Calculated properties

compound  space group  theory  remark  E_f [eV atom⁻¹]
LaLuO₃  P6₃/mmc, #194  HSE06 hybrid DFT  -  -3.6
MgScAg₁₀  Imm2, #44  SevenNet-l3i5 (machine-learned potential)  -  -0.1
Ge₃PO₄F₃  P1, #1  DFT (PBEsol)  -  -1.9
K₃Ag₂F₇  Ccce, #68  vdW-DF2  doubtful: it includes the strain energy of another functional's geometry  -2.3
WPt8  I4/mmm  DFT-LDA  doubtful: it includes the strain energy of another functional's geometry  -0.2
KScO2  P63/mmc  DFT-LDA  doubtful: it includes the strain energy of another functional's geometry  -3.1
Cu₂InAlTe₄  I4̄2m, #121  DFT-LDA  -  -0.3
Cd₄Sn₃GeAs₈  C2, #5  r2SCAN meta-GGA  -  -0.2